Simulation summary

r²SCAN with HSE06 band edges + a polaron self-interaction correction run on HfSiO4 (space group I41/amd), Mg on Hf's site (remark: a charge may not be stable; such peaks were too low in GaN) finished: emission peak energy for radiative electron capture in charge state -1 = 4.45 eV